First-principles data

Compound & Space group & Theory & Result \\
\hline
PtZnGa & P42/mmc & r2SCAN & average volume per atom 17.2 Å3/atom \\
BaSrBe$_{4}$As$_{4}$ & #123 & r2SCAN & magnetic moment per atom 0.00 Bohr magnetons per atom \\